Na₃Li₃TePo₂ (space group Imm2, no. 44) by hybrid DFT (HSE06) (remark: doubtful: it includes the strain energy of another functional's geometry) => ΔH_mix relative to Na₆TePo₂ (Immm) and Li₆TePo₂ (Immm) 45.84 meV atom⁻¹